Na2Li2TeSe in R3m, (11-20) surface, 11.8 Å film
functional: DFT-PBE
remark: doubtful: it includes the strain energy of another functional's geometry
surface energy: 0.3 J/m²

lanthanum hexaboride in Pm-3m, cubic, (110) slab, t_film = 5.8 Å
functional: DFT (LDA)
remark: doubtful: it includes the strain energy of another functional's geometry
surface energy: 3.2 J/m²

Ta2AsP in Imm2, orthorhombic, (010) slab, t_film = 3.4 Å
functional: PET-OMat-S (machine-learned potential)
surface energy: 1.8 J/m²

α-ZrSi in Pnma, (010) surface, 7.5 Å film
functional: DFT-PBE
remark: doubtful: it includes the strain energy of another functional's geometry
surface energy: 1.8 J/m²

alpha-GeTe in R3m, (11-20) surface, 4.2 Å film
functional: PW91
surface energy: 0.2 J/m²

CaCuP in P63/mmc, (11-20) surface, 6.1 Å film
functional: DFT-r2SCAN
remark: doubtful: it includes the strain energy of another functional's geometry
surface energy: 1.3 J/m²

α-lithium aluminum oxide, (11-20) slab, t_film = 7.0 Å
functional: SevenNet-0+D3(BJ) (machine-learned potential)
surface energy: 2.4 J/m²

SrCd2As2 in P-3m1, trigonal, (10-11) slab, t_film = 10.2 Å
functional: DFT-PBE
remark: doubtful: it includes the strain energy of another functional's geometry
surface energy: 0.4 J/m²